First-principles data

With r2SCAN-D4//ωB97X-D3(BJ), we obtain for the gas-phase dissociative electron attachment e⁻ + Ta(NtBu)(NEt2)3 → Ta(NtBu)(NEt2)2 + NEt2⁻ (remark: not checked against measurements) a thermochemical onset at 0 K of 3.11 eV.